Simulation summary

1. Cd3W on a ZrO2 substrate: r2SCAN with HSE06 band edges (remark: a learned potential made the glass; doubtful) Schottky barrier height for holes 4.031 eV
2. tetragonal SnO (001) grown on cubic CdSe (100): r2SCAN+rVV10 work of separation W_sep 0.27 J m-2, minimum interfacial distance 3.07 Å, interface dipole potential -0.84 eV
3. P-421c Pd4S(100) on P2/c GdTaO4(001): r2SCAN+rVV10 (remark: this method failed a lab check: work of separation) work of separation W_sep 1.26 J m-2
4. Mg0.8Al0.2O0.67N0.29/GaN gate stack: r2SCAN with hybrid band edges (remark: a learned potential made the glass) valence band offset (VBO, barrier for holes) 0.139 eV
5. Y/GaAs (001) interface: DFT (r2SCAN) areal energy density of the interface -3.67 J m-2
6. Y2Au/InP (110) interface: DFT (r2SCAN) areal energy density of the interface -1.40 J m-2
7. WSi2/AlGaSb2 (110) interface: DFT (r2SCAN) areal energy density of the interface 1.82 J m-2
8. TiN(001) on LaAlO3(10−14) (rhombohedral perovskite structure): r2SCAN+rVV10 with HSE06 band edges Schottky barrier height for electrons 0.80 eV
9. Hf0.6P0.4O1.6N0.4/4H-SiC gate stack: DFT (r2SCAN) (remark: a learned potential made the glass) dielectric film density 5.711 g/cm³, insulator's high-frequency relative permittivity ε∞ 3.287
10. P4/nmm LaOBr(001) on Im-3m Nb(110): r2SCAN+rVV10 (remark: an idealized interface; this method failed its lab check) clamped-ion interfacial 1/C -3.2 m²/F, added EOT (electronic response only) -1.1 Å
11. cubic YbHg (111)/trigonal BaMg2As2 (0001) interface: r2SCAN+rVV10 with HSE06 band edges (remark: this method failed a lab check: a barrier's change between two metals on one substrate) Schottky barrier height for electrons 0.37 eV, Schottky barrier height for holes 1.20 eV
12. Cmcm CaSO4(010) on Fm-3m BaS(100): r2SCAN+rVV10 work of separation W_sep 0.29 J m-2, minimum interfacial distance 2.82 Å, interface dipole potential 0.23 eV